Simulation summary

At the r²SCAN level, Ti substituting for Si at the Σ5 (310)[001] symmetric tilt grain boundary in fluorite NiSi2 (substituting for Si 1.2 Å from the boundary plane, one solute atom per 0.92 nm²) (remark: not checked against measurements) shows a segregation energy from a substitutional site in bulk NiSi2 (negative if bound) of -0.32 eV.

At the RPBE level, Si substituting for Ni at the coincidence interface of Si-terminated NiSi2(111) with O-terminated α-quartz SiO2(0001) (one antisite atom per 0.88 nm², matched at 7:4 surface cells, rotated by 19.1°, SiO2 strained by 2.4% and 2.4%) (remark: not checked against measurements; an idealized interface, with no sites tried inside the SiO2; the partner has distorted) shows a segregation energy from a substitutional site in bulk NiSi2 (negative if bound) (most stable site) of -0.74 eV.

According to r²SCAN, Al on the Si site at the Si-terminated NiSi2(111)/Si-terminated 3C-SiC(111) coincidence interface (on the most open Si position, 1 solute per 1.13 nm², 9:13 surface-cell ratio, 13.9° in-plane rotation, SiC under 2.9% and 2.9% strain) (remark: not checked against measurements; an idealized interface, with no sites tried inside the SiC) has a segregation energy from a substitutional site in bulk NiSi2 (negative if bound) of 1.11 eV.

According to r²SCAN, Cl substituting for Si at the coincidence interface of Si-terminated NiSi2(111) with N-terminated TiN(111) (substituting for Si 1.5 Å from the interface plane, one solute atom per 0.88 nm², matched at 7:12 surface cells, rotated by 10.9°, TiN strained by -2.8% and -2.8%) (remark: not checked against measurements; an idealized interface, with no sites tried inside the TiN) has a segregation energy from a substitutional site in bulk NiSi2 (negative if bound) of -1.39 eV.